DFT results

compound; space group; case; functional; remark; result
Ge; Fd-3m; ordered alloy with Si on 1 of 8 Ge sites, neutral Ge7Si cell of symmetry P-43m, in tension along [111], other stresses relaxed; RPBE; -; "tensile stress (true) at 1% extension 1.19 GPa; tensile stress (true) at 2.5% extension 2.82 GPa; tensile stress (true) at 5% extension 5.56 GPa; tensile stress (true) at 7.5% extension 7.73 GPa; tensile stress (true) at 10% extension 9.53 GPa; tensile stress (true) at 12.5% extension 10.9 GPa"
Al₂Pt; Fm3̄m, No. 225; C1 (fluorite) structure, fully relaxed tensile deformation in the [100] direction; r2SCAN meta-GGA; -; "tensile stress (true) at 1% extension 0.97 GPa; tensile stress (true) at 2.5% extension 2.31 GPa; tensile stress (true) at 5% extension 4.41 GPa; tensile stress (true) at 7.5% extension 6.41 GPa"
AlNi; Pm3̄m, No. 221; uniaxial tension along [100] superimposed on a constant hydrostatic pressure of 4 GPa, other stress components relaxed, stress and strain relative to the hydrostatic state; r2SCAN meta-GGA; past the first instability in r2SCAN; "tensile stress (true) at 40% extension 35.6 GPa; tensile stress (true) at 42.5% extension 38.6 GPa; tensile stress (true) at 45% extension 41.2 GPa; tensile stress (true) at 47.5% extension 43.4 GPa; tensile stress (true) at 50% extension 45.3 GPa; tensile stress (true) at 52.5% extension 46.8 GPa"
WSi₂; I4/mmm, No. 139; C11b crystal, pulled along [100], hydrostatic confining pressure held at 8 GPa, other stresses relaxed, stress and strain exclude the hydrostatic preload; r2SCAN meta-GGA; past the first instability in r2SCAN; "tensile stress (true) at 15% extension 44.1 GPa; tensile stress (true) at 16.2% extension 43.9 GPa; tensile stress (true) at 17.5% extension 40.6 GPa"